DFT results

| compound | symmetry | method | result |
|---|---|---|---|
| Ba$_{2}$GaSbS$_{5}$ | Pnma | r²SCAN+rVV10 | electric field gradient V$_{zz}$ at Ba 2.15 ×10²¹ V/m²; asymmetry parameter η of the Ba EFG tensor 0.99; Ba quadrupolar coupling magnitude 12.3 MHz; highest Ba NQR frequency 7.05 MHz; electric field gradient V$_{zz}$ at Ga 4.93 ×10²¹ V/m²; asymmetry parameter η of the Ga EFG tensor 0.93 |
| LaNiIrO$_{6}$ | P312 | r²SCAN+U | electric field gradient V$_{zz}$ at La -11.2 ×10²¹ V/m²; asymmetry parameter η of the La EFG tensor 0.02; La quadrupolar coupling magnitude 55.7 MHz; highest La NQR frequency 11.9 MHz; electric field gradient V$_{zz}$ at Ni 6.62 ×10²¹ V/m²; asymmetry parameter η of the Ni EFG tensor 0.01 |
| Ca$_{2}$Sc$_{3}$Pt$_{4}$ | P2$_{1}$/c | DFT (r2SCAN) | electric field gradient V$_{zz}$ at Ca -0.93 ×10²¹ V/m²; asymmetry parameter η of the Ca EFG tensor 0.69; Ca quadrupolar coupling magnitude 0.918 MHz; highest Ca NQR frequency 0.187 MHz |
| Ba$_{2}$In$_{3}$Sn | Cm | DFT (r2SCAN) | electric field gradient V$_{zz}$ at Sn -5.36 ×10²¹ V/m²; asymmetry parameter η of the Sn EFG tensor 0.70 |